Q: What does HSE06 on r²SCAN+rVV10 geometries give for wurtzite-type AlN containing Hf at 6.25% of cation sites and charge-balancing cation vacancies at 2.08% of cation sites ((0001) film at 0% biaxial strain, one quasi-random Al44Hf3N48 cell, lowest unconstrained path found for polarization reversal in 48 formula units)?
A: The theoretical energy band gap (at the transition state) is 3.84 eV.

Task: estimate the HSE06 on r²SCAN+rVV10 geometries result for a bilayer of H-WSeTe (Te-W-Se from the bottom) on H-WSeTe (Se-W-Te from the bottom) in AbA CbC stacking (sites lettered from the bottom, anions in capitals) (remark: not checked against measurements).
Answer: theoretical energy band gap 1.79 eV

Q: What does DFT-PBEsol give for antipolar o-ZrO2 (Pbca) with 6.25% of cation sites occupied by Ba and 6.25% by Mo (stress-free, one quasi-random Zr28Ba2Mo2O64 cell) (remark: not checked against measurements)?
A: The theoretical energy band gap (counting any defect levels) is 1.52 eV.

Task: estimate the DFT (LDA) result for Gd-doped antipolar orthorhombic Pbca HfO2 with 6.25% Gd on the cation sites and 1.56% charge-compensating O vacancies on the O sites (clamped to the polar phase's (111) plane at +2% biaxial strain, in its own lowest orientation, one quasi-random Hf30Gd2O63 cell) (remark: not checked against measurements; 4f levels left out).
Answer: theoretical energy band gap (counting any defect levels) 4.00 eV

Task: estimate the r²SCAN+rVV10 result for perovskite BaZrO3:Y,Nb (1 Y_Zr + 1 Nb_Zr per 8 f.u.) (lowest arrangement found, stress-free, space group P4/m) (remark: not checked against measurements).
Answer: theoretical energy band gap 3.06 eV

Q: What does HSE06 on r²SCAN+rVV10 geometries give for rutile-phase TiO2 containing 1 B and 1 Ta in place of Ti atoms per 16 formula units (lowest arrangement found, stress-free, space group P1) (remark: not checked against measurements; the rutile cell can't hold a distortion that may lower it)?
A: The theoretical energy band gap is 3.54 eV.

Task: estimate the optB86b-vdW result for two GaSe-type Ga2SeTe layers, Se-Ga-Ga-Te (from the bottom) on Te-Ga-Ga-Se (from the bottom), AbbA BaaB stacked (sites lettered from the bottom, anions in capitals) (remark: not checked against measurements).
Answer: theoretical energy band gap 1.03 eV

Task: estimate the HSE06 on r²SCAN+rVV10 geometries result for monoclinic-phase ZrO2 (P21/c) with 3.12% of anion sites occupied by N and 3.12% by H (stress-free, Zr32O60N2H2 cell) (remark: not checked against measurements).
Answer: theoretical energy band gap (counting any defect levels) 4.75 eV

Q: What does HSE06 on r²SCAN+rVV10 geometries give for the polar Pca2₁ phase of HfO2 with 12.5 cat.% Y and compensating vacancies on 3.12% of O sites ((111) film at 0% biaxial strain, one quasi-random Hf28Y4O62 cell, uniform polarization reversal with oxygen crossing the cation planes, through Pbcm)?
A: The theoretical energy band gap (at the transition state) is 4.98 eV.

Q: What does HSE06 on r²SCAN+rVV10 geometries give for polar orthorhombic HfO2 (space group Pca2_1) with 3.12% of the cations replaced by Mg and 3.12% by W (stress-free, one quasi-random Hf30MgWO64 cell, uniform polarization reversal through the tetragonal structure) (remark: the tetragonal structure is no minimum here, so the path may pass by others)?
A: The theoretical energy band gap (at the transition state) is 4.10 eV.

Task: estimate the HSE06 on r²SCAN+rVV10 geometries result for layered hexagonal (held flat) ZnO with Mn on 8.33% of the cation sites (stress-free, one quasi-random Zn44Mn4O48 cell) (remark: this method missed its lab check; a structure has almost no gap, so the k-mesh may be too coarse).
Answer: theoretical energy band gap (counting any defect levels) 1.43 eV

Q: What does HSE06 on r²SCAN+rVV10 geometries give for planar-constrained hexagonal h-AlN with 8.33% of the cations replaced by Li and 16.7% by Si (stress-free, one quasi-random Al36Si8Li4N48 cell) (remark: this method missed its lab check)?
A: The theoretical energy band gap (counting any defect levels) is 3.75 eV.

Q: What does HSE06 on r²SCAN+rVV10 geometries give for rock salt AlN with Be on 4.17% of the cation sites and Si on 4.17% of the cation sites (stress-free, one quasi-random Al44Be2Si2N48 cell) (remark: this method missed its lab check)?
A: The theoretical energy band gap (counting any defect levels) is 5.38 eV.

Q: What does HSE06 on r²SCAN+rVV10 geometries give for the polar Pca2₁ phase of HfO2 with 12.5 cat.% Sc and compensating vacancies on 3.12% of O sites ((111) film at -2% biaxial strain, one quasi-random Hf28Sc4O62 cell, uniform polarization reversal with oxygen crossing the cation planes, through Pbcm) (remark: includes an atom's hop to another site)?
A: The theoretical energy band gap (at the transition state) is 4.99 eV.

Task: estimate the HSE06 on r²SCAN+rVV10 geometries result for a bilayer of ZrSSe (Se-Zr-S from the bottom) on GaSe in AbbA CaB stacking (sites lettered from the bottom, anions in capitals, strained to a common lattice) (remark: not checked against measurements).
Answer: theoretical energy band gap 1.17 eV

Q: What does HSE06 on r²SCAN+rVV10 geometries give for wurtzite-type AlN with dysprosium substituted on 25% of the cation sites (stress-free, one quasi-random Al36Dy12N48 cell) (remark: this method missed its lab check; 4f levels left out)?
A: The theoretical energy band gap (counting any defect levels) is 4.10 eV.

Task: estimate the HSE06 on r²SCAN+rVV10 geometries result for NaCl-type AlN with Fe substituting 4.17% of the cations (stress-free, one quasi-random Al46Fe2N48 cell) (remark: this method missed its lab check).
Answer: theoretical energy band gap (counting any defect levels) 2.59 eV

Task: estimate the DFT (r2SCAN) result for zinc blende GaN with Mg on 25% of the cation sites and Ge on 25% of the cation sites (stress-free, one quasi-random Ga24Mg12Ge12N48 cell) (remark: the same calculation in HSE06 missed its lab check).
Answer: theoretical energy band gap (counting any defect levels) 1.56 eV

Task: estimate the DFT-PBEsol result for layered hexagonal (held flat) ZnO with Cd on 8.33% of the cation sites (clamped to the wurtzite phase's (0001) plane at +1% biaxial strain, one quasi-random Zn44Cd4O48 cell) (remark: the same calculation in HSE06 missed its lab check).
Answer: theoretical energy band gap (counting any defect levels) 0.78 eV

Task: estimate the HSE06 on r²SCAN+rVV10 geometries result for tetragonal (P42/nmc) Hf0.5Zr0.5O2 with Y on 12.5% of the cation sites and Mo on 6.25% of the cation sites (stress-free, one quasi-random Hf13Zr13Y4Mo2O64 cell) (remark: not checked against measurements; the tetragonal cell is distorted, and is tetragonal only on average).
Answer: theoretical energy band gap (counting any defect levels) 3.63 eV

Task: estimate the HSE06 on r²SCAN+rVV10 geometries result for polar orthorhombic (Pca21) Hf0.5Zr0.5O2 ((011) film at +1% biaxial strain, one quasi-random Hf16Zr16O64 cell, lowest unconstrained path found for polarization reversal in 32 formula units) (remark: the saddle is unconfirmed).
Answer: theoretical energy band gap (at the transition state) 5.86 eV

Q: What does HSE06 on r²SCAN+rVV10 geometries give for perovskite BaZrO3:La,Na (1 La_Ba + 1 Na_Ba per 8 f.u.) (lowest arrangement found, stress-free, space group P-4m2) (remark: not checked against measurements)?
A: The theoretical energy band gap is 4.97 eV.

Q: What does HSE06 on r²SCAN+rVV10 geometries give for zb-ZnO:Na,Y with Na on 4.17% and Y on 4.17% of cation sites (stress-free, one quasi-random Zn44Na2Y2O48 cell) (remark: this method missed its lab check)?
A: The theoretical energy band gap (counting any defect levels) is 2.12 eV.

Task: estimate the HSE06 on r²SCAN+rVV10 geometries result for wurtzite CaO with 1 Be for Ca in 16 formula units (stress-free, space group P1) (remark: not checked against measurements; the wurtzite cell's phonons weren't tested).
Answer: theoretical energy band gap 4.61 eV

Q: What does rev-vdW-DF2 with spin-orbit coupling give for a stack of two MoSSe monolayers with opposing dipoles (S-Mo-Se/Se-Mo-S) in the AbA BcB arrangement (at +4% biaxial strain, sites lettered from the bottom, anions in capitals) (remark: not checked against measurements)?
A: The theoretical energy band gap is 0.63 eV.

Task: estimate the HSE06 on r²SCAN+rVV10 geometries result for antipolar orthorhombic (Pbca) Hf0.5Zr0.5O2 with Ca on 6.25% of the cation sites and compensating vacancies on 3.12% of the O sites (clamped to the polar phase's (111) plane at +2% biaxial strain, in its own lowest orientation, one quasi-random Hf15Zr15Ca2O62 cell) (remark: not checked against measurements).
Answer: theoretical energy band gap (counting any defect levels) 5.25 eV

Task: estimate the r²SCAN+rVV10 result for wurtzite GaN co-doped with Zn (37.5% of cation sites) and Mo (12.5% of cation sites) (stress-free, one quasi-random Ga24Zn18Mo6N48 cell, lowest unconstrained path found for polarization reversal in 48 formula units) (remark: a structure wasn't relaxed in its final electronic state; a structure has almost no gap, so the k-mesh may be too coarse).
Answer: theoretical energy band gap (at the transition state) 0.00 eV

Q: What does r²SCAN+rVV10 give for non-polar orthorhombic (Pbcn) HfO2 with La on 12.5% of the cation sites and compensating vacancies on 3.12% of the O sites, with the dopants filling adjacent cation planes in turn, normal to the polar phase's b axis (stress-free, Hf28La4O62 cell) (remark: not checked against measurements)?
A: The theoretical energy band gap (counting any defect levels) is 4.24 eV.

Q: What does r²SCAN+rVV10 give for Li-doped ZnO in the planar-constrained layered hexagonal phase (4.17% cation substitution, compensating vacancies at 2.08% of O sites) (stress-free, one quasi-random Zn46Li2O47 cell) (remark: the same calculation in HSE06 missed its lab check)?
A: The theoretical energy band gap (counting any defect levels) is 1.25 eV.

Task: estimate the DD-PBE0 on r²SCAN+rVV10 geometries result for perovskite CaTiO3 with 1 Ti replaced by C in a supercell of 8 formula units (stress-free, space group P1) (remark: not checked against measurements).
Answer: theoretical energy band gap 4.28 eV

Task: estimate the HSE06 on r²SCAN+rVV10 geometries result for rock salt GaN with Mg on 12.5% of the cation sites and Mo on 4.17% of the cation sites (stress-free, one quasi-random Ga40Mg6Mo2N48 cell) (remark: this method missed its lab check).
Answer: theoretical energy band gap (counting any defect levels) 1.97 eV

Q: What does DFT (LDA) give for an untwisted (0°) bilayer of MgCl2 atop GaS with the bottom-to-top stacking sequence AbbA CaB (sites lettered from the bottom, anions in capitals, strained to a common lattice) (remark: not checked against measurements)?
A: The theoretical energy band gap is 2.37 eV.